| crystal | case | theory | remark | result |
|---|---|---|---|---|
| amorphous HfO2 surface with an OH density of 6.7 nm⁻² | reaction C8H18O3P* + H2O → OctPO3H2 + OH* at a full inhibitor layer of octylphosphonic acid (bound by OctPO3H2 + OH* → PC8H17O3* + H* + H2O; 5.0 per nm²), supercell area 1.19 nm², p_gas = 10 Pa | transition-state theory on ωB97M-V//r2SCAN+rVV10 | r2SCAN+rVV10 missed its lab check on layers' densities and losses; a higher saddle may lie on the way; an unconfirmed saddle; one patch of a glass that a learned potential made; other bonds change too; the top comes before the co-reactant splits; with estimated vibrations | Arrhenius activation energy of the reaction from the adsorbed state (250 °C) 1.10 eV; log10 of the rate constant of the reaction from the adsorbed state in s⁻¹ (250 °C) 4.4; log10 of the reverse rate constant in s⁻¹ (250 °C) 11.7; log10 of the reaction probability per collision (250 °C) -12.2 |
| clean TiN (100) facet | reaction C6H13S* + H2 → HexSH + H* at a full inhibitor layer of hexanethiol (bound by HexSH → C6H13S* + ½ H2; 5.6 per nm²), supercell area 1.78 nm², p_gas = 10 Pa | transition-state theory on rev-vdW-DF2//r2SCAN+rVV10 | r2SCAN+rVV10 missed its lab check on layers' densities and losses; a higher saddle may lie on the way; with estimated vibrations | log10 of the net rate per site in s⁻¹, ignoring competing reactions (150 °C) -16.1; log10 of the net rate per site in s⁻¹, ignoring competing reactions (250 °C) -11.2; log10 of the net rate per site in s⁻¹, ignoring competing reactions (350 °C) -7.9; log10 of the net rate per site in s⁻¹, ignoring competing reactions (450 °C) -5.7 |